formula, space group, theory, result
Sc4Ni3Al16, P4/mmm, r²SCAN, spectral width of the hyperbolic region 0.00 eV; CIELAB chroma C*ab 3; CIE L* 80; CIE a* -3; colour coordinate b* 0.0; minimum plasma frequency over polarization directions 2.07 eV
Mg2Zn3SeS4, Cmc21, "r2SCAN, for one domain at 0 K", absolute c-axis piezoelectric strain coefficient d33 4.5 pC/N
Zr6Tc5Au, Immm, "Ziman's formula (on r2SCAN's electron-phonon coupling, with PBEsol's spin-orbit correction)", "relative increase in electron-phonon resistivity with temperature at 300 K in r²SCAN (spin-orbit correction included, if any) 0.367 % per K"
Ba3GeO5, I4/mcm, "MPB, on r2SCAN with the gap of HSE06", shortest wavelength with anomalous dispersion in a waveguide 614 nm